Simulation summary

compound	system	method	remark	energy required for removal at the least strongly held site found, any ligands being taken from the surface [eV]
HF-covered Ge(100), 1.6 molecules/nm² adsorbed on the clean p(2×2) buckled-dimer reconstruction	removal of one surface atom as GeF(g), 1.28 nm² cell	RPBE//r²SCAN+rVV10	not checked against measurements; an upper bound	3.60
Si(111) terminated with 1 ML H (one per top Si atom) and loaded with 5.2 HCl/nm²	removal of one surface atom as SiCl3(g), 1.15 nm² cell	rev-vdW-DF2//r²SCAN+rVV10	not checked against measurements; a rebuilt layer, which a real surface needn't reach; an upper bound	3.35
Cl adsorbed on clean Cu(110), coverage 2.8 nm⁻²	removal of one surface atom as Cu(g), 0.72 nm² cell	rev-vdW-DF2//r²SCAN+rVV10	not checked against measurements; an upper bound	3.92
initially clean amorphous HfO2 after adsorption of 2.5 HF/nm²	removal of one surface atom as H2O(g), 1.20 nm² cell	rev-vdW-DF2//r²SCAN+rVV10	not checked against measurements; a rebuilt layer, which a real surface needn't reach; an upper bound; one patch of a glass that a learned potential made	2.07
initially unpassivated NiAl(110) with sulfur adsorbed to an areal density of 13.0 atoms/nm²	removal of one surface atom as Ni(g), 0.92 nm² cell	RPBE//r²SCAN+rVV10	not checked against measurements; a rebuilt layer, which a real surface needn't reach; an upper bound; r2SCAN+rVV10's magnetism here may be an artefact	4.25
Si0.5Ge0.5(100)-(2×1) with one H per dimer atom, at an adsorbed HF amount of 4.9 nm⁻²	removal of one surface atom as GeH2(g), 1.23 nm² cell	RPBE//r²SCAN+rVV10	not checked against measurements; a rebuilt layer, which a real surface needn't reach; an upper bound; one random arrangement of the alloy	1.93
surface of amorphous InGaZnO4, initially clean, on which O atoms at an areal density of 3.4 nm⁻² have each been replaced with 2 Cl	removal of one surface atom as GaCl3(g), 1.16 nm² cell	r²SCAN+rVV10	not checked against measurements; a rebuilt layer, which a real surface needn't reach; an upper bound; one patch of a glass that a learned potential made	3.27
initially unpassivated RuAl(110) with sulfur adsorbed to an areal density of 16.0 atoms/nm²	removal of one surface atom as Ru(g), 1.00 nm² cell	r²SCAN+rVV10	not checked against measurements; a rebuilt layer, which a real surface needn't reach; an upper bound; r2SCAN+rVV10's magnetism here may be an artefact	7.49